According to hybrid DFT (HSE06), a substitutional boron impurity at the oxygen site (BO) in rhombohedral LaAlO3 has a B–O nearest-neighbour bond length for charge +5 of 1.36 angstrom, a displacement of B from the lattice site in charge state +5 of 2.63 angstrom, a B–O nearest-neighbour bond length for charge +3 of 1.39 angstrom, a displacement of B from the lattice site in charge state +3 of 0.88 angstrom, a B–O nearest-neighbour bond length for charge +2 of 1.48 angstrom and a displacement of B from the lattice site in charge state +2 of 0.85 angstrom.